Calculated properties

Crystal, Symmetry, Functional, Remark, Net moment [μB/atom]
FeTlF₆, "R-3, no. 148", DFT-HSE06, -, 0.00
GaOCl, "Pca2₁, no. 29", HSE06+D3, -, 0.00
Cu₂O₅As, "C2/m, no. 12", DFT-r2SCAN, -, 0.00
NaRbCO₃, "P6₃/mmc, no. 194", DFT-r2SCAN, -, 0.00
Sn, "Pm-3m, no. 221", DFT-r2SCAN, -, 0.00
AuBa₂N, "Pbcm, no. 57", r2SCAN+rVV10, -, 0.00
SnNbZr, "P6₃/mmc, no. 194", DFT-r2SCAN, -, 0.00
LuSeF, "Pnma, no. 62", r2SCAN+rVV10, -, 0.00
NaSbSe₂, "P-1, no. 2", r2SCANh, -, 0.00
BiPbBa₄O₈, "C2/m, no. 12", DFT-r2SCAN, -, 0.00
Ru₂VTa, "P4/mmm, no. 123", DFT-PBE, -, 0.36
FeLaGe₃, "I4mm, no. 107", DFT-PBE, -, 0.00
VMnO₃F, "Cc, no. 9", r2SCAN+U, -, 0.83
VAsO₄, "Cmmm, no. 65", r2SCAN+U, -, 0.00
BNO₄, "P3₁21, no. 152", DFT-HSE06, -, 0.00
GaMgY, "Pnma, no. 62", DFT-PBE, -, 0.00
GdNa₂KBr₆, "P2₁, no. 4", r2SCAN+rVV10, the magnetic order is undecided, 0.70
Bi₃Mg₃Pm, "P6₃/mmc, no. 194", DFT-r2SCAN, 4f moments left out, 0.00
Cr₃Fe₂O₈, "C2/m, no. 12", DFT-HSE06, -, 0.15
Pt₂MgY₂, "P4/mbm, no. 127", DFT-PBE, -, 0.00
K₂MgC₂O₆, "R-3m, no. 166", r2SCAN+rVV10, -, 0.00
Ti₂Fe₂Li₄O₉, "Cmmm, no. 65", r2SCAN+U, -, 0.00
AlNiY₂, "Amm2, no. 38", DFT-r2SCAN, -, 0.00
Cs₃Sb₂Te₃, "R3, no. 146", r2SCAN+rVV10, -, 0.00
ordered Ba₀.₅Sr₀.₅Sn₂As₂, "P-3m1, no. 164", DFT-HSE06, -, 0.00
VMn₂LiO₆, "R3, no. 146", r2SCAN+rVV10, the magnetic order is undecided, 0.20
VMo(BO3)2, R-3, r2SCAN+U, -, 0.50
Gd₂O₂Se, "I4/mmm, no. 139", DFT-r2SCAN, -, 0.00
AlBe₄C₂N, "P3m1, no. 156", DFT-r2SCAN, -, 0.00
Na₂S₄O₆·2H₂O, "C2, no. 5", r2SCAN+rVV10, -, 0.00
MnK₃N₃, "C2/m, no. 12", DFT-r2SCAN, -, 0.00
Cs2C3O7, P21, DFT-r2SCAN, -, 0.00